Task: estimate the r2SCAN+rVV10 result for a surface O atom (bonded to Si, and to Mn of the adsorbate; 0.4 Å below the adsorbate-free surface's top heavy atom) beside the adsorbed product of the step O-Mn(EtCp)* + HCOOH → O-Mn(O2CH)* + EtCpH (earlier: Mn(EtCp)2 binds at O-H and loses EtCp as EtCpH) on (101)-oriented α-cristobalite SiO₂ with a single-silanol surface concentration of 4.9 × 10¹⁴ cm⁻² (adsorption density 0.61 nm⁻²) (remark: the product may have lower forms).
Answer: d(O–Si) 1.58 angstrom and d(O–Mn_ads) 1.89 angstrom